[PBEsol+DMFT at 600 K, paramagnetic] MnLiKS2 [I-4m2, tetragonal]: largest instantaneous local magnetic moment along one axis from DMFT = 4.74 Bohr magnetons, largest long-time local moment (z component, paramagnetic DMFT) = 4.7 Bohr magnetons, paramagnetic bandgap Eg calculated with DMFT = 3.1 eV